DFT results

compound & symmetry & case & functional & computed largest eigenvalue gap in the neighborhood of the Fermi level [eV] & computed HOMO-LUMO energy gap ΔE$_{HL}$ [eV] \\
\hline
Cu2HfS2Se & P-1 & P substituting for Se, 1 in 4 & DFT-HSE06 & 0.948 & 0.000 \\